First-principles data

4H-SiC, B substituting for C paired with vanadium substituting for Si, 4H polytype, charge -1, spin 1/2, on the quasi-cubic site of C and the quasi-cubic site of Si, about Cs symmetry, nucleus: C with 3 Si at 1.85 to 1.86 Å and 1 V at 1.97 Å, 1.97 Å from the atom with the most spin, mean of 2 alike
functional: DD-PBE0 on HSE06 geometries
remark: a mean over unlike nuclei or directions; sensitive to the k-mesh
isotropic ¹³C hyperfine coupling a: -15.2 MHz
axial ¹³C hyperfine coupling b (A∥ = a + 2b): 0.70 MHz
net spin on the atom (in its Voronoi cell): -0.003 electrons